Simulation summary

| Formula | System | Method | Remark | Adsorption energy penalty vs. the clean surface (positive = weaker binding) [eV] |
|---|---|---|---|---|
| HCO on the Ru(10-15) surface at a 2,3-dimethyl-1,3-butadiene precoverage of 1.2 molecules nm⁻² | 1.69 nm² cell, dmbd: 2,3-dimethylbutadiene | RPBE//rev-vdW-DF2 | the same calculation in rev-vdW-DF2 missed its lab check on clean surfaces; the clean surface's cell may differ in width | -0.01 |
| CH3O_ad on the molybdenum (321) facet already bearing Cp ligands at a surface density of 2.4 nm⁻² | 1.67 nm² of surface per periodic cell | optB88-vdW//rev-vdW-DF2 | the same calculation in rev-vdW-DF2 missed its lab check on clean surfaces; the layer has a lower arrangement that the search missed; the clean surface's cell may differ in width | 0.34 |